First-principles data

gas-phase oxidative addition Ir(acac)(cod) + HI → IrH(acac)(cod)I, acac: acetylacetonate, cod: 1,5-cyclooctadiene by transition-state theory with Eckart tunneling on ωB97M-V//ωB97X-D3(BJ) (remark: this method missed its lab check on rates; overstated, as the saddle lies below the reactants; may be far slower at low pressure) → log10(k∞/k_coll) at 100 °C -3.7, log10(k∞/k_coll) at 200 °C -4.0, log10(k∞/k_coll) at 300 °C -4.2, log10(k∞/k_coll) at 400 °C -4.3
clean W(110) surface, reaction Mo(PhEt)2 → C16H19Mo* + H* (by C-H scission; Mo(PhEt)2 = bis(ethylbenzene)molybdenum) at a full inhibitor layer of 3-hexyne (bound by hexyne → C6H9* + ½ H2; 3.4 per nm²), 10 Pa gas pressure, 1.48 nm² cell by transition-state theory on r2SCAN+rVV10 (remark: not checked against measurements; a structure isn't fully relaxed; with estimated vibrations) → base-10 logarithm of the reactive sticking coefficient, 250 °C -15.6
gas-phase addition pathway from Ta((CH3)3CN)(N(CH3)2)3 + H2O to Ta((CH3)3CNH)(N(CH3)2)3(OH) by transition-state theory with Eckart tunneling on ωB97M-V//ωB97X-D3(BJ) (remark: not checked against measurements; may be far slower at low pressure) → log10(k∞/k_coll) at 100 °C -5.7, log10(k∞/k_coll) at 200 °C -5.5, log10(k∞/k_coll) at 300 °C -5.3, log10(k∞/k_coll) at 400 °C -5.1
gas-phase silylation Ir(acac)(CO)2 + SiH2Cl2 → Ir(SiHCl2)(CO)2 + Hacac, Hacac: acetylacetone (enol), acac: acetylacetonate by transition-state theory with Eckart tunneling on ωB97M-V//ωB97X-D3(BJ) (remark: not checked against measurements) → log10(k∞/k_coll) at 100 °C -16.9, log10(k∞/k_coll) at 200 °C -14.4, log10(k∞/k_coll) at 300 °C -12.7, log10(k∞/k_coll) at 400 °C -11.5
amorphous SiO2 with 4.1 OH per nm², reaction O-H* + HfCp(NMe2)3 → O-Hf(C5H5)(NMe2)2* + HNMe2 (HfCp(NMe2)3 = (cyclopentadienyl)tris(dimethylamido)hafnium) at a full inhibitor layer of trimethoxy(propyl)silane (bound by Si(nPr)(OMe)3 + H* → SiC5H13O2* + CH4O; 2.8 per nm²), 1.45 nm² cell, gas at 10 Pa by transition-state theory on optB88-vdW//r2SCAN+rVV10 (remark: not checked against measurements; a higher saddle may lie on the way; no saddle was found; one patch of a glass that a learned potential made; the products lie above the transition state; the slab has a lower form; with estimated vibrations) → base-10 logarithm of the reactive sticking coefficient, 250 °C -30.4
gas-phase protolysis IrCp(CO)2 + CH3OH → Ir(CH3O)(CO)2 + CpH by transition-state theory with Eckart tunneling on ωB97M-V//ωB97X-D3(BJ) (remark: this method missed its lab check on rates) → log10(k∞/k_coll) at 100 °C -22.3, log10(k∞/k_coll) at 200 °C -17.5, log10(k∞/k_coll) at 300 °C -14.8, log10(k∞/k_coll) at 400 °C -13.3
gas-phase protolysis Ru(CH3)Cp(CO)2 + N2H4 → Ru(NH2NH)Cp(CO)2 + CH4 by transition-state theory with Eckart tunneling on ωB97M-V//ωB97X-D3(BJ) (remark: this method missed its lab check on rates) → log10(k∞/k_coll) at 100 °C -30.3, log10(k∞/k_coll) at 200 °C -25.3, log10(k∞/k_coll) at 300 °C -21.9, log10(k∞/k_coll) at 400 °C -19.4
amorphous TiO2 with 4.1 OH per nm², reaction [C2H5O]* + HfCl4 → Cl* + [C2H5O]HfCl3 at a full inhibitor layer of ethanol (bound by EtOH + OH* → C2H5O* + H2O; 4.1 per nm²), 1.46 nm² cell, gas at 10 Pa by transition-state theory on HSE06-D3(BJ)//r2SCAN+rVV10 (remark: not checked against measurements; a higher saddle may lie on the way; no saddle was found; one patch of a glass that a learned potential made; the products lie above the transition state; with estimated vibrations) → base-10 logarithm of the reactive sticking coefficient, 250 °C 0.0